DFT results

Q: What does r²SCAN give for a defect pair of a substitutional Te impurity and the N interstitial (Te_Si–N_i) in Si (charge +1, Cs symmetry, local vibrational mode: the highest of 3)?
A: The isotope shift of the harmonic wavenumber (¹⁵N in place of ¹⁴N at the defect's N) is -28.4 cm-1.

Q: What does r²SCAN+rVV10 give for the reaction Si-CH3 + H2 → Si-H + CH4 of one molecule with one Si-CH3 bond in amorphous Si40C44H60 (SiC:H, [H] = 42 at.%) (at one 1.89 Å bond picked for a low transition state, with the attacked Si bonded to 3 C and 1 Si, and the leaving C to 3 H and 1 Si at angles of 107°, 107° and 119° to the bond, in the product) (remark: the glass is a bond-switching model)?
A: The Bader charge of the attacked Si is 1.96 e and the Bader charge of the molecule's attacking H is -0.66 e.

Q: What does r²SCAN+rVV10 give for tetrakis(tert-butoxo)hafnium adsorbed on a full inhibitor layer of (dimethylamino)trimethylsilane (bound by SiMe3(NMe2) + H* → SiC3H9* + C2H7N; 2.5 per nm²) on OH-terminated amorphous HfO2 (6.7 OH nm⁻²) (1.19 nm² of surface per supercell) (remark: not checked against measurements; crowded by its periodic images; one patch of a glass that a learned potential made)?
A: The molecular adsorption energy (negative if bound) is -0.98 eV.

Task: estimate the GGA-PBEsol result for ZrO2 + 3.12 at.% Si (cation basis), orthorhombic Pbca, antipolar (stress-free, Zr31SiO64 SQS supercell, one configuration) (remark: not checked against measurements).
Answer: shortest edge of the pseudocubic cell 5.011 Å, middle edge of the pseudocubic cell 5.070 Å and longest edge of the pseudocubic cell 5.231 Å

Task: estimate the B2GP-PLYP-D3(BJ)//ωB97X-D3(BJ) result for gaseous IrO2H2 (name: dihydridodioxoiridium) (remark: not checked against measurements; a ground state's spin is unsure).
Answer: adiabatic electron affinity 1.55 eV

Q: What does LAK + Landauer transport give for Mo_Si at the (112)[1-10] STGB in C11b MoSi2 (GB solute coverage = 1.22 atoms nm⁻²) (remark: the same calculation in r2SCAN missed its lab check on pure metals' clean boundaries; may not be converged; sensitive to the cell, as the crystal has few channels)?
A: The specific resistance added to the clean boundary's is -4.3 fΩ m², the specific resistance is 12.0 fΩ m², the mean electron reflection probability is 58.3 % and the Landauer conductance per area is 0.04847 ×10¹⁵ S/m².

Q: What does r²SCAN+rVV10 give for tricarbonyl(trimethylenemethane)ruthenium adsorbed on a full inhibitor layer of (dimethylamino)trimethylsilane (bound by SiMe3(NMe2) → SiC5H14N* + ½ H2; 2.0 per nm²), less one molecule per cell, on clean Co(0001) surface (1.47 nm² of surface per supercell) (remark: not checked against measurements)?
A: The molecular adsorption energy (negative if bound) is -3.13 eV.

Q: What does PW6B95-D3(BJ)//ωB97X-D3(BJ) give for the ligand-exchange channel of the gas-phase HfI4 + SiH3N(CH3)2 reaction leading to Hf(N(CH3)2)I3 + SiH3I (remark: not checked against measurements)?
A: The activation enthalpy at 298 K (from separated reactants, singlet path) is 25.2 kJ/mol.

Q: What does transition-state theory on optB88-vdW//r²SCAN+rVV10 give for the reaction O-H* + Hf(NMe2)4 → O-Hf(NMe2)3* + HNMe2 (Hf(NMe2)4 = tetrakis(dimethylamido)hafnium) at a full inhibitor layer of dichlorodimethylsilane (bound by SiMe2Cl2 + H* → SiC2H6Cl* + HCl; 2.8 per nm²) on OH-terminated amorphous SiO2 (4.1 OH nm⁻²) (A = 1.45 nm², P = 10 Pa) (remark: not checked against measurements; from a constrained structure, not a true saddle; one patch of a glass that a learned potential made; the slab has a lower form; with estimated vibrations)?
A: The Arrhenius activation energy of the reaction from the adsorbed state (250 °C) is 0.14 eV, the log10 of the rate constant of the reaction from the adsorbed state in s⁻¹ (250 °C) is 8.5, the log10 of the reverse rate constant in s⁻¹ (250 °C) is 6.5 and the log10 of the reaction probability per collision (250 °C) is -2.8.

Task: estimate the r²SCAN-D4//ωB97X-D3(BJ) result for the gas-phase dissociative electron attachment e⁻ + GaEt2Cl → GaEtCl + C2H5⁻ (remark: not checked against measurements).
Answer: thermochemical threshold energy at 0 K 3.10 eV

Task: estimate the rev-vdW-DF2 result for the bond-breaking step Si2H6* → SiH3SiH2* + H* on silicon-precovered iridium (111), 7.8 Si nm⁻² (slab area 1.03 × 10⁻¹⁴ cm² per cell) (remark: this method missed its lab check on clean surfaces' barriers).
Answer: activation barrier from the adsorbed reactant 0.30 eV, reverse activation barrier from the separately adsorbed products 1.37 eV and energy of the transition state relative to the gas-phase reactant -0.05 eV

Q: What does ωB97M-V//ωB97X-D3(BJ) give for the gas-phase dissociative electron attachment e⁻ + BCl2(NEtMe) → BCl2 + NEtMe⁻ (remark: not checked against measurements)?
A: The thermochemical threshold energy at 0 K is 4.83 eV.

Task: estimate the RPBE ΔSCF on r²SCAN+rVV10 geometries result for an O atom (bonded to 3 Mo of the surface) of reacted SOCl2 (split into S (on Mo), O (on Mo) and 2 × Cl (on Mo)) on clean Mo(110) surface (adsorbed at a surface density of 0.89 × 10¹⁴ per cm²) (remark: other products may be lower).
Answer: core-level O 1s binding energy (from the Fermi level, calibrated to one measured line) 530.28 eV

Task: estimate the HSE06 ΔSCF on r²SCAN+rVV10 geometries result for a Cl atom (bonded to Ti) of intact adsorbed TiCl4 on bare α-Al2O3 (0001) substrate (adsorbed at a surface density of 0.73 × 10¹⁴ per cm²) (remark: its lab check passed, but had no case like this; partly dissociated, with a bond stretched by over 18%).
Answer: core-level Cl 2p3/2 binding energy (from the vacuum level of the adsorbate-free surface, calibrated to one measured line) 203.42 eV

Q: What does GGA-PBEsol give for pseudomorphic Re on bare MgO(100) (remark: the same calculation in r2SCAN+rVV10 missed its lab check on wetting)?
A: The energy per atom to add monolayer 1 from the unstrained bulk metal (negative if it wets) is 4.19 eV, the energy per atom to add monolayer 2 from the unstrained bulk metal is -1.57 eV, the energy per atom to add monolayer 3 from the unstrained bulk metal is 1.13 eV, the change in surface energy from the first monolayer, against the bulk metal is 7.63 J/m² and the binding energy per atom of the first monolayer against free atoms (positive if bound) is 4.60 eV.

Q: What does harmonic transition-state theory on r²SCAN+rVV10//rev-vdW-DF2 give for CNH* dissociation to CN* + H* on Si-terminated PtSi(011) (cell axes ordered b < a < c) (remark: the same calculation in rev-vdW-DF2 missed its lab check on barriers; the saddle is mainly another motion than the bond's breaking)?
A: The log10 of the forward rate constant in s⁻¹ (200 °C) is 9.5, the log10 of the forward rate constant in s⁻¹ (300 °C) is 10.0, the log10 of the forward rate constant in s⁻¹ (400 °C) is 10.3 and the log10 of the backward rate constant in s⁻¹ (300 °C, per site at unit coverages) is -1.0.

Task: estimate the a collision-limit estimate on r²SCAN-D4//PBE0-D3(BJ) result for the gas-phase reaction Cu(acac)(NCMe) → Cu(acac) + MeCN (NCMe: acetonitrile, acac: acetylacetonato) (remark: not checked against measurements).
Answer: log10 of an upper bound on the high-pressure rate constant in s⁻¹ (200 °C) 0.3, log10 of an upper bound on the high-pressure rate constant in s⁻¹ (300 °C) 3.1 and log10 of an upper bound on the high-pressure rate constant in s⁻¹ (400 °C) 5.1

Q: What does LAK on r²SCAN geometries give for an O atom (neighbours Ga at 1.86 Å (which has 3 O), In at 2.10 Å (5 O), In at 2.32 Å (5 O), In at 2.54 Å (6 O); 2.24 Å from the defect) at an O vacancy (charge +1; the missing O was bonded to 2 In and 1 Ga; nearest metals Ga at 1.7 Å, In at 2.0 Å, In at 2.1 Å, In at 3.1 Å and Ga at 3.2 Å) in a-InGaZnO (In:Ga:Zn = 4:2:3) (remark: not checked against measurements; a learned potential made the glass; this form is never the stable one in HSE06)?
A: The isotropic ¹⁷O hyperfine coupling is -69.9 MHz, the principal ¹⁷O hyperfine value (smallest in size) is -60.7 MHz, the principal ¹⁷O hyperfine value (middle in size) is -61.0 MHz and the principal ¹⁷O hyperfine value (largest in size) is -88.1 MHz.

Q: What does r²SCAN give for L12 Al3Lu(111) with a flat, clean surface ((1×1) surface cell) (remark: not checked against measurements)?
A: The fraction of electrons reflected into another band is 0.32.

Q: What does r²SCAN on r²SCAN+rVV10 geometries give for a free-standing (100) film of 6 cation layers cut from monoclinic (P21/c) Hf0.5Zr0.5O2 (Hf and Zr in alternate planes, with 1 NH3 taken up on each face per 27 Å² cell) (remark: not checked against measurements)?
A: The surface energy (mean of both faces, relative to the crystal and free NH3 at 0 K) is 0.95 J/m2, the energy relative to the bulk monoclinic (P21/c) phase and free NH3 at 0 K is 270.5 meV per cation and the energy change from the bare film (per NH3 taken up, negative if favorable) is -1.521 eV.

Task: estimate the PBE0-D3(BJ)//ωB97X-D3(BJ) result for dissociative electron ionisation of isolated Bi(NH2) (products: Bi⁺, NH2, 2 e⁻) (remark: not checked against measurements; an atom's spin-orbit lowering may be too small).
Answer: thermochemical threshold energy at 0 K 9.39 eV

Task: estimate the r²SCAN on r²SCAN+rVV10 geometries result for a Cl atom (in Cl3Ta; bonded to Ta, and to Si of the surface) of reacted TaCl5 (split into Cl3Ta (on Co and Si), Cl (on Si) and Cl (on Co and Si)) on adsorbate-free (111) surface of CoSi2 with Si/Co/Si as its top three atomic layers (adsorbed at a surface density of 0.91 × 10¹⁴ per cm²) (remark: other products may be lower).
Answer: Bader charge of Cl (ground state) -0.69 e, Bader charge of Cl (with the core hole, counting its charge) -0.08 e and adsorbate's gain of Bader electrons with the core hole (which overstates the charge transfer) 0.59

Task: estimate the r²SCAN result for the Na interstitial (Na_i) in rhombohedral AlLaO3.
Answer: Bader charge of the Na atom (defect charge +1) 0.81 e

Q: What does TASK on r²SCAN+rVV10 geometries give for a short-circuited Pt(111)/wurtzite Al0.67Sc0.33N(0001)/Pt(111) capacitor (thickness 10 cation planes, cation-ordered alloy (zigzag chains of the less abundant cation), fcc-Pt strained in plane to the ferroelectric, atomically sharp interfaces, monodomain) (remark: the same calculation in HSE06 missed its lab check)?
A: The electron barrier (interface that the polarization points away from) is 2.37 eV, the electron barrier (interface that the polarization points toward) is 2.71 eV, the hole barrier (interface that the polarization points away from) is 1.60 eV and the hole barrier (interface that the polarization points toward) is 1.27 eV.

Q: What does LAK give for cubic BiAuCa (structure optimized with r2SCAN) (remark: without dispersion, so weakly bound layers or chains may lie too far apart)?
A: The ballistic conductance per area (across the (001) plane) is 0.0556 ×10¹⁵ S/m², the ballistic conductance per area (across the (110) plane) is 0.0552 ×10¹⁵ S/m² and the ballistic conductance per area (across the (111) plane) is 0.0526 ×10¹⁵ S/m².

Q: What does r²SCAN+rVV10 give for the reaction H2(g) + Cl* → H* + HCl(g) (exchange with a surface group; the molecule's H atom bonds to the surface group's Cl atom, and the rest of the molecule stays on the surface) at a surface Ga atom on otherwise clean GaN(11-20) (a neighbouring N bears H, 1.14 nm² cell) (remark: the saddle covers only part of the step)?
A: The H-Cl distance at the transition state (a bond that the reaction forms) is 2.97 Å, the H-H distance at the transition state (a bond that the reaction breaks) is 0.75 Å, the Ga-Cl distance at the transition state (a bond that the reaction breaks) is 2.98 Å and the lower bound on the transition state's imaginary frequency is 123 cm-1.

Q: What does HSE give for the Ga vacancy (V_Ga) in β-Ga2O3 (C2/m, #12) (Ga site surrounded by 4 O atoms averaging 1.84 Å away, m_tot(q = -1) = 2 μB, m_tot(q = -2) = 1 μB, q = -2 not in its ground-state configuration) (remark: one charge is never the lowest (negative U); the carrier changes its orbital on the way; such barriers missed their lab check, and real ones can be far lower)?
A: The Marcus capture barrier (electron capture at charge -1) is 0.12 eV.

Q: What does optB88-vdW//rev-vdW-DF2 give for the reaction Ru(cymene)(tmm)* → Ru(cyclo[C(CH(CH3)2)CHCHC(CH2)CHCH])(tmm)* + H* on Ru(0001) precovered with 5.0 H per nm² (1.59 nm² cell, cymene: p-cymene, tmm: trimethylenemethane) (remark: the same calculation in rev-vdW-DF2 missed its lab check on clean surfaces' barriers; the search may have missed a lower arrangement of the layer)?
A: The activation barrier from the adsorbed reactant is 0.35 eV and the energy of the transition state less that on the clean surface, both relative to the gas is 0.07 eV.

Task: estimate the r²SCAN result for one impact of a neutral 8 eV He atom on clean W(100) surface (incident along the normal, on a line that passes 1.16 Å from W at the top and 1.63 Å from W at the top, slab at 0 K, at the moment of the greatest force on the projectile) (remark: not checked against measurements; one trajectory, not a mean).
Answer: potential energy (relative to the slab at rest and the projectile far away) 6.92 eV

Task: estimate the LAK on r²SCAN geometries result for an O atom (bonded to 1 In and 2 Ga; 2.43 Å from the defect) at interstitial H (charge -1; as H on metal; nearest metals Zn at 1.8 Å, Ga at 1.8 Å, In at 2.1 Å, In at 2.7 Å and Zn at 3.1 Å) in amorphous InGaZnO4 (remark: such values missed their lab check; a learned potential made the glass; usually not the lowest form at this charge).
Answer: quadrupole coupling C_Q of ¹⁷O 4.58 MHz

Task: estimate the ωB97M-V//ωB97X-D3(BJ) result for gaseous CClBrI (name: bromochloroiodomethyl radical).
Answer: change in the cation's energy on relaxing from the neutral's geometry -0.28 eV and change in the anion's energy on relaxing from the neutral's geometry -1.11 eV

Task: estimate the ωB97M-V//ωB97X-D3(BJ) result for the gas-phase electron-impact dissociative ionization e + BCl(OH)2 → BCl(OH)⁺ + OH + 2e (remark: not checked against measurements).
Answer: thermochemical threshold energy at 0 K 13.26 eV